Simulation summary

Within r2SCAN, a Si dangling bond (backed by three Si) with B in place of the Si near the interface of nitrided SiO2 on Si(001) (distance from interface 1 into the Si: 1.4 Å) (remark: one site in one model; shallow levels aren't counted) is found to have a ground-state charge state in the p-type limit (EF at the Si VBM) of 0.00 e and a q(EF = EC), Si of -1 e.
Within HSE06, interstitial H near the interfaces of the HfO₂/SiO₂/Si(001) structure (1.3 Å deep in a-HfO₂ from interface 3, the 2nd SiO₂/HfO₂ interface, bonded to 1 O at q = +1, to 2 Hf at q = -1) (remark: one site in one model; shallow levels aren't counted; includes a wider rearrangement of the stack) is found to have a ground-state charge state in the p-type limit (EF at the Si VBM) of 1 e and a q(EF = EC), Si of -1 e.
a missing Si atom close to the Al₂O₃/Si(001) heterointerface (8.6 Å into the Si from interface 2, the lower (001) face of Si against Al2O3, at a site bonded to 4 Si) was studied in r2SCAN (remark: one site in one model; shallow levels aren't counted; a broken-symmetry spin state), where its ground-state charge state in the p-type limit (EF at the Si VBM) equals 1 e and its q(EF = EC), Si equals -1 e.
C interstitial near the Si₄O₅N₂–Si(001) interface (0.7 Å into the Si from interface 2, bonded to 1 H + 3 Si at charge +2, bonded to 3 Si at charge -2) was studied in HISS (remark: one site in one model; shallow levels aren't counted; the defect moves or rebonds away from this site), where its ground-state charge state in the p-type limit (EF at the Si VBM) equals 2 e and its q(EF = EC), Si equals 0.00 e.
Within r2SCAN, a missing Si atom close to the Si₃N₄/Si(001) heterointerface (5.4 Å from interface 1 into the Si, bonded to 4 Si atoms) (remark: one site in one model; shallow levels aren't counted) is found to have a ground-state charge state in the p-type limit (EF at the Si VBM) of 0.00 e and a q(EF = EC), Si of -1 e.